r2SCAN run on Y₂CoSn₆ intermetallic (space group Cmmm) finished: interband contribution to ε_2 at 3 eV = 18, interband contribution to ε_2 at 5 eV = 8.0
r2SCAN run on Zr₂SbP (space group P6₃/mmc) finished: interband contribution to ε_2 at 0.5 eV = 56, interband contribution to ε_2 at 0.75 eV = 41, interband contribution to ε_2 at 1 eV = 33, interband contribution to ε_2 at 1.25 eV = 28, interband contribution to ε_2 at 1.5 eV = 22, interband contribution to ε_2 at 2 eV = 17